Formula & Space group & Theory & Result \\
\hline
Lu2Y2Ge3 & I213 & DFT-r2SCAN & volume per atom 24 A^3/atom \\
Ta$_9$Au$_8$C$_6$ & P-3 & DFT-r2SCAN & net spin moment 0.0 μ_B/atom \\
LaCu$_6$Ti$_4$Ru$_4$O$_{24}$ & Pmm2 & DFT-r2SCAN & volume per atom 10 A^3/atom \\
Cu2Be3O5 & I-4m2 & r²SCAN+U & enthalpy of formation -2.1 eV per atom \\